## phosphorus pentafluoride (P63/mmc)
r2SCAN+rVV10 results
effective mass of electrons: 0.69 m_e

## KMgCl3 (Pm-3m)
r2SCAN meta-GGA results
effective mass of electrons: 0.39 m_e

## LiTaFeGe (F-43m)
r2SCAN meta-GGA results
effective mass of electrons: 0.45 m_e

## NaHg2InBr4 (P1)
r2SCAN+rVV10 results
effective mass of electrons: 1.10 m_e

## BaSrSn (Pnma)
r2SCAN meta-GGA results
effective mass of electrons: 0.21 m_e

## RbNiInCl6 (P312)
r2SCAN+U+rVV10 results
effective mass of electrons: 28.00 m_e

## Ba3SnCl8 (I4/mmm)
r2SCAN+rVV10 results
effective mass of electrons: 1.10 m_e

## Ca2Ag5F12 (P-1)
r2SCAN meta-GGA results
effective mass of electrons: 12.00 m_e

## arsenic monosulfide (C2/m)
r2SCAN+rVV10 results
effective mass of electrons: 0.34 m_e

## CsAgPuTe3 (Cmcm)
r2SCAN+rVV10 results
effective mass of electrons: 7.30 m_e

## NaInPaCl6 (P-31c)
r2SCAN+rVV10 results
effective mass of electrons: 36.00 m_e

## Cu2PdF6 (C2/c)
r2SCAN meta-GGA results
effective mass of electrons: 5.50 m_e